DFT results

the gas-phase reaction Hf(CH3O)3Cp + SiH(OSiH3)3 → Hf(Si(OSiH3)3)(CH3O)3 + CpH (second reactant: a molecular model of a hydride; surface modeled: silica) was studied in ωB97X-D3(BJ), where its new Hf–Si bond length in the first product equals 2.72 angstrom, its first-product Mayer bond order for the newly created Hf–Si bond equals 0.90, its q_Hf (Hirshfeld, product 1) equals 0.74 e, its length of the newly formed H–C bond in the second product equals 1.11 angstrom and its Mayer bond order of the new H-C bond in the second product equals 0.92.